Computed values

Q: What does RPBE ΔSCF on r2SCAN+rVV10 geometries give for a surface Mo atom (bonded to 10 Mo, and to Cl of the adsorbate; level with the adsorbate-free surface's top heavy atom; one of 4 alike) beside intact adsorbed HfCp2Cl2 on adsorbate-free Mo(110) (coverage 0.89 per nm²) (remark: its lab check passed, but had no case like this; at best metastable, as a reacted form is lower)?
A: The Fermi-referenced Mo 3d5/2 XPS binding energy calibrated to a single measured peak is 227.67 eV and the binding energy offset of the molybdenum 3d5/2 photoemission peak from the substrate's own peak is -0.22 eV.

Task: estimate the PBEsol ΔSCF on r2SCAN+rVV10 geometries result for a Mo atom (in Cl3H2MoO2; bonded to 2 O and 3 Cl, and to O of the surface) of the adsorbed product of the step O-MoOCl3* + H2O → O-MoCl3(OH)2* (earlier: MoOCl4 binds at O-H and loses Cl as HCl) on α-cristobalite SiO2(101) with 4.9 single silanols per nm² (coverage 0.61 per nm²) (remark: its lab check passed, but had no case like this; its calibration, in a metal, may not carry over; the product may have lower forms; less sure, as electrons probably drifted into a level that the hole pulls down; functionals disagree widely; less sure for a transition metal in a compound).
Answer: Mo 3d5/2 XPS binding energy referred to the vacuum level of the surface before adsorption and calibrated to a single measured peak 238.99 eV

Task: estimate the PBEsol ΔSCF on r2SCAN geometries result for a Mo atom (bonded to 13 Mo at 2.55 to 3.23 Å; 2.2 Å into the electrode from the electrode's outer plane) in a stack of monoclinic HfO₂(010) sandwiched between Mo(110) electrodes with 5.6 additional O atoms/nm² (remark: atoms' shifts narrowly missed their lab check; one small model of the interface).
Answer: XPS binding energy of Mo 3d5/2 with respect to the Fermi level, calibrated to a single experimental line 228.12 eV, relative Mo 3d binding energy (mean line inside the electrode set to zero) -0.07 eV, initial-state contribution to the Mo 3d core-level shift relative to the mean line inside the electrode -0.10 eV and final-state (screening) contribution to the Mo 3d binding-energy shift, referenced to the electrode-interior average 0.03 eV

Task: estimate the PBEsol ΔSCF on r2SCAN+rVV10 geometries result for a Mo atom (bonded to 6 C, and to 2 Ir of the surface) of intact adsorbed Mo(CO)6 on bare Ir(111) (coverage 0.98 per nm²) (remark: its lab check passed, but had no case like this; its calibration, in a metal, may not carry over; at best metastable, as a reacted form is lower; less sure for a transition metal in a compound).
Answer: Fermi-referenced Mo 3d5/2 XPS binding energy calibrated to a single measured peak 227.65 eV